First-principles data

Compound; Symmetry; Case; Theory; Remark; Result
GaN; -; Cl_N, 5.56% Cl; r²SCAN-L; doubtful; "net spin moment of the cell 0.222 μB; largest spin moment on one atom 0.012 μB"
Mg3CdZn2O6; C222; neutral Zn vacancy, 48-atom cell; r2SCAN; -; "net spin moment of the cell 2 μB; largest spin moment on one atom 0.476 μB"
WMoS2Te2; R3m; Bi substituting for Mo, 1 in 4; r2SCAN; doubtful: the moment doesn't fit the electron count, so bands are partly filled on this k-mesh; "net spin moment of the cell 0.557 μB; largest spin moment on one atom 0.085 μB"
SiP2O7; P21/c; Ga substituting for Si, 1 in 4; BLYP; doubtful; "net spin moment of the cell 0.478 μB; largest spin moment on one atom 0.046 μB"
rhombohedral AcIrH6; R-3m, rhombohedral; Zr_Ac, 1 in 4; OFR2; -; "net spin moment of the cell 1 μB; largest spin moment on one atom 0.677 μB"
triclinic ZnAl2Se3Te; P1, triclinic; Cu_Zn, 1 in 5; r2SCAN; -; "net spin moment of the cell 1 μB; largest spin moment on one atom 0.266 μB"
trigonal InGa5S6; P3m1, trigonal; Zn_In, 1 in 4; DD-RSH-CAM; doubtful; net spin moment of the cell 1 μB
WAlO4; Cmmm; Re substituting for W, 1 in 4; WC; -; net spin moment of the cell 0.996 μB
delafossite CuAlO2; R-3m, rhombohedral; Se_Al, 1 in 7; PBEsol; -; "net spin moment of the cell 1 μB; largest spin moment on one atom 0.348 μB"
MoO3-II; P2_1/m, monoclinic; Y_Mo, 1 in 8; HLE17; doubtful; "net spin moment of the cell 1 μB; largest spin moment on one atom 1.444 μB"
orthorhombic In5GaP5Sb; Pmm2, orthorhombic; neutral Vac_In (site 2 of 5), 24-atom cell; LDA; doubtful; "net spin moment of the cell 0.204 μB; largest spin moment on one atom 0.034 μB"
B20 RuGe; P213; Cl substituting for Ge, 1 in 16; r2SCAN; doubtful; "net spin moment of the cell 1 μB; largest spin moment on one atom 0.231 μB"
cubic SrCaGe; F-43m, cubic; Na_Ca, 1 in 8; SCAN+rVV10; doubtful; net spin moment of the cell 1 μB
tetragonal UAsSb; P4/nmm, tetragonal; neutral Vac_Sb, 24-atom cell; r2SCAN; doubtful; net spin moment of the cell 0.000 μB
TiV2Se6; -; neutral Ti_V in a sheet, 27-atom cell; r2SCAN; doubtful; net spin moment of the cell 6.645 μB
Zn3S2Se; P3m1; Bi substituting for Se, 1 in 4; r²SCAN+rVV10; doubtful: the moment doesn't fit the electron count, so bands are partly filled on this k-mesh; "net spin moment of the cell 0.567 μB; largest spin moment on one atom 0.179 μB"